Calculated properties

DFT (r2SCAN) gives CoFeCaAs₂ [I4̄m2] a DOS within ~0.2 eV of E$_{F}$ of 0.463 states/eV per atom.
MACE-MPA-0 (machine-learned potential) predicts that WReSe$_{4}$ [No. 11] (remark: doubtful: it includes the strain energy of another functional's geometry) has a ΔH$_{f}$ of -0.38 eV/atom.
HSE06@PBE predicts that Al$_{6}$PAs$_{5}$ [No. 6] (-4.5% (001) biaxial strain) has a computed bandgap of 1.50 eV.
rev-vdW-DF2 predicts that Pd2SeS3 [Pc] has a ΔH$_{f}$ of -0.34 eV/atom.
optB88-vdW gives a 2D sheet of InGaSe$_{2}$ (remark: doubtful) an E$_{vac}$ − E$_{CBM}$ of 4.62 eV.
MACE-MPA-0 (machine-learned potential) predicts that HfMoC$_{2}$ [No. 123] (remark: without LO-TO splitting) has an ω$_{max}$(Γ) of 587 1/cm.
DFT (PBE) predicts that GeTiO$_{4}$ [No. 173] (in the unit cell of GeSiO$_{4}$) has a harmonic average of the effective mass of holes over crystal directions of 2.549 m0.
DFT (PBEsol) gives BaSnO$_{2}$Se [No. 123] a ΔH$_{f}$ of -1.51 eV/atom.
DFT (r2SCAN) predicts that CeFeCoP2 [I-4m2] (remark: doubtful: it includes the strain energy of another functional's geometry) has a ΔH$_{f}$ of -0.92 eV/atom.
DFT (PBEsol) gives Ta3VSe8 [P3m1] (remark: doubtful: it includes the strain energy of another functional's geometry) a ΔH$_{f}$ of -0.80 eV/atom.
DFT (PBE) gives InGa$_{2}$AlO$_{6}$ [No. 146] a ΔH$_{f}$ of -2.00 eV/atom.
DFT (PBE) predicts that MgZnO2 [P3m1] (remark: without LO-TO splitting) has an ω$_{max}$(Γ) of 516 1/cm.